Simulation summary

KZnRhSe3 (R3m); HSE06; energy of formation -0.90 eV per atom
cubic ZrSrO3(100) (Pm-3m); r²SCAN; surface energy 1.18 J/m²
HfTl2O3 (Cmc21); r²SCAN; theoretical band gap 2.37 eV
RuRb2Br6 (Fm-3m); r²SCAN+rVV10; shear modulus 10 GPa; Young's modulus 25 GPa
VCuTl2Se4 (P2/c); r²SCAN+rVV10; theoretical band gap 0.69 eV
BeWN2 (P63mc); r²SCAN+rVV10; volume 8.8 Å³ per atom
CoCu11Sr3RbO16 (Cm); HSE06 (remark: the magnetic order is undecided); net moment 0.03 μB per atom
NiTaCu2Te4(113) (Fmm2); r²SCAN+rVV10; surface energy 0.50 J/m²
Cu5La6Sb8(110) (I-4); r²SCAN; surface energy 0.92 J/m²
Hf4P2N3 (R-3m); r²SCAN; net moment 0.00 μB per atom
SbB3N3F3 (P21); HSE06; theoretical band gap 4.33 eV
rock-salt LaP; HSE06; theoretical least direct gap 0.50 eV; density 5.09 g/cm³ [measured: density 5.18 g/cm³ (cubic, theoretical density)]
InLi5O4 (Pbca); HSE06; theoretical band gap 4.23 eV
In2O2F4 (C2/m); r²SCAN+rVV10; density 5.31 g/cm³; energy above competing phases 205 meV/atom; cohesive energy 3.91 eV/atom
Be2HgTe3 (Pmn21); r²SCAN+rVV10; energy of formation -0.32 eV per atom
3R-InSe; r²SCAN+rVV10; density 5.47 g/cm³; energy above competing phases -42 meV/atom; cohesive energy 3.33 eV/atom [measured: density 5.53 g/cm³ (rhombohedral)]